First-principles data

r²SCAN predicts that interstitial Cu in alpha-Al2O3 (space group R-3c) (net spin 1 μB at charge 0 and 0 μB at charge -1, in a metastable form at charge 0) (remark: one charge is never the lowest (negative U); such values missed their lab check) has a relaxation energy in charge state 0, from the equilibrium geometry of charge state -1 of 2.25 eV. r²SCAN predicts that W_i in m-hafnium dioxide (net spin 1 μB at charge -1 and 0 μB at charge -2) (remark: such values missed their lab check) has a relaxation energy in charge state -1, from the equilibrium geometry of charge state -2 of 0.77 eV, a Huang–Rhys factor for lattice relaxation after the charge-state change -2 → -1, evaluated in charge state -1 of 33, a ħΩ (charge -1, -1/-2 configuration coordinate) of 16 meV, a relaxation energy in charge state -2, from the equilibrium geometry of charge state -1 of 0.82 eV, a Huang–Rhys factor for lattice relaxation after the charge-state change -1 → -2, evaluated in charge state -2 of 36 and a ħΩ (charge -2, -1/-2 configuration coordinate) of 17 meV. DD-r2SCAN gives N_i in 3C-carborundum (space group F-43m) (net spin 1 μB at charge +2 and 0 μB at charge +1) (remark: the spin is unsure; a lower electronic state was found; such values missed their lab check) a relaxation energy in charge state +2, from the equilibrium geometry of charge state +1 of 0.49 eV, a Huang–Rhys factor for lattice relaxation after the charge-state change +1 → +2, evaluated in charge state +2 of 7.1, a ħΩ (charge +2, +2/+1 configuration coordinate) of 63 meV, a relaxation energy in charge state +1, from the equilibrium geometry of charge state +2 of 0.54 eV, a Huang–Rhys factor for lattice relaxation after the charge-state change +2 → +1, evaluated in charge state +1 of 7.3 and a ħΩ (charge +1, +2/+1 configuration coordinate) of 68 meV.